DFT results

Calculations on the asymmetric 33.6° grain boundary (-2 -13 5)/(-3 -3 2) (Σ33) in CsCl-type RhAl with r2SCAN yield an excess volume per area of 0.43 Å, a shortest Al-Al distance of 2.54 Å, a shortest Al-Rh distance of 2.39 Å and a shortest Rh-Rh distance of 2.58 Å.

Calculations on the asymmetric 21.8° tilt grain boundary about [0001], (5 -8 3 0)/(1 -1 0 0) in hcp Ru with r2SCAN yield an excess volume per area of 0.30 Å and a shortest Ru-Ru distance of 2.38 Å.

Calculations on the asymmetric 35.4° grain boundary (1 -4 1)/(-11 -4 5) (Σ27) in fluorite AuAl2 with r2SCAN yield an excess volume per area of 0.17 Å, a shortest Al-Al distance of 2.57 Å, a shortest Al-Au distance of 2.45 Å and a shortest Au-Au distance of 2.77 Å.

With r2SCAN, we obtain for the stacking fault on (1 1 0) with displacement vector 1/4[1 -1 1] in C11b MoSi2 an excess volume per area of -0.08 Å, a shortest Si-Si distance of 2.57 Å, a shortest Si-Mo distance of 2.57 Å and a shortest Mo-Mo distance of 3.16 Å.